Task: estimate the HSE result for monoclinic Ag₆ClF₅ (space group C2/m, No. 12).
Answer: calculated band gap 1.35 eV

Task: estimate the HSE result for orthorhombic PtPd₃Si₂ (space group Pmc2₁, No. 26).
Answer: calculated band gap 0.00 eV

Q: What does HSE give for BiMgO3 (space group R-3)?
A: The calculated band gap is 1.79 eV.

Task: estimate the HSE result for Pd2Sn (space group P63/mmc).
Answer: calculated band gap 0.00 eV
When Pd2Sn (C37, Pnma) is measured, the band gap is 0 eV (a metal, no gap).

Q: What does HSE give for rhombohedral Bi₂AgK₅ (space group R3̄m, No. 166)?
A: The calculated band gap is 0.78 eV.

Task: estimate the HSE result for orthorhombic cobalt disulfide (CoS₂) (space group Pnnm, No. 58).
Answer: calculated band gap 0.00 eV
Measurements on CoS2 (Pa-3) find a band gap of 0 eV (a metal, no gap).

Q: What does r2SCAN+U give for Cu4VCl6F (space group Cm)?
A: The calculated band gap is 0.00 eV.

Task: estimate the r2SCAN+rVV10 result for monoclinic Np₂CaCl₈ (space group C2/m, No. 12).
Answer: calculated band gap 1.84 eV

Task: estimate the HSE result for spinel zinc gallate.
Answer: calculated band gap 4.40 eV

Task: estimate the HSE result for triclinic C₂₀H₁₅N₃O (space group P1̄, No. 2).
Answer: calculated band gap 3.74 eV

Q: What does HSE give for monoclinic FeMnBaF₇ (space group C2/c, No. 15)?
A: The calculated band gap is 2.80 eV.

Task: estimate the HSE result for trigonal AcTlTeO₆ (space group P3̄1c, No. 163).
Answer: calculated band gap 3.49 eV